First-principles data

Within DFT (PBEsol), ε-iron monosilicide (space group P2_13, no. 198) (ε_biax = +2% in the (111) plane) is found to have a lowest optical phonon frequency at Γ (imaginary shown as negative) of 202.0 cm-1.